Calculated properties

binary-encounter-Bethe (BEB) theory on Hartree-Fock orbitals with an ωB97M-V threshold run on gaseous n-C4F9, name: nonafluorobutyl radical finished: peak total electron-impact ionization cross section = 13.2 Å²
ωB97M-V//ωB97X-D3(BJ) run on gas-phase dissociation PHMe⁻ → PMe + H⁻ (remark: not checked against measurements) finished: dissociation energy at 0 K = 3.34 eV
CCSD(T)//ωB97X-D3(BJ) run on dissociative electron attachment to gas-phase CoCl2(OH) forming OH⁻ and CoCl2 (remark: not checked against measurements) finished: thermochemical threshold energy at 0 K = 0.25 eV
r2SCAN+rVV10 run on wurtzite AlN with Li on 12.5% of the cation sites and Hf on 25% of the cation sites, stress-free, one quasi-random Al30Hf12Li6N48 cell (remark: this method missed its lab check) finished: optical permittivity perpendicular to c = 5.00, optical permittivity along c = 5.35
rev-vdW-DF2 run on α-cristobalite SiO2(101) with 4.9 single silanols per nm², band of the Si-H stretch of SiH3 bonded to O (3 modes per cell) at the reacting site after the step O-H* + SiH3(NiPr2) → O-SiH3* + HNiPr2, 1.6 nm² cell (remark: the product may have lower forms) finished: mean length of the stretching bonds = 1.491 Å
ωB97M-V//ωB97X-D3(BJ) run on pre-reaction complex for the gas-phase abstraction reaction MoOF4 + SiH3 → MoOF3 + SiH3F, doublet (remark: not checked against measurements) finished: enthalpy at 298 K relative to the separated reactants = -10.4 kJ/mol
DFT-PBEsol run on β-Si3N4(0001) covered with NH2 (6.0 nm⁻²) and NH (6.0 nm⁻²), band of the bend of NH bonded to Mo and N (mixed with the rock of NH2 bonded to N; the higher in wavenumber of 2 such; one mode per cell) at the reacting site after the step N-MoF5* + N2H4 → N-MoF4(NHNH2)* + HF (earlier: MoF6 binds at N-H and loses F as HF; one surface proton had also moved), 1.5 nm² cell (remark: not checked against measurements; the product may have lower forms) finished: infrared intensity (per cell, field normal to the surface) = 0.6 km/mol
rev-vdW-DF2 run on RuH2(PF3)2 adsorbed on Ru(0001) (remark: this method missed its lab check; a ligand is bound by another atom than usual) finished: formation energy (against Ru(s), HF(g), PH3(g) and H2(g)) = -5.53 eV